Task: estimate the GGA-PBEsol result for M-type yttrium tantalate.
Answer: minimum distance from Ta to any other atom 1.871 Å